{"compound": "CsCN", "space_group": "No. 59", "method": "WC", "computed band gap [eV]": 4.9}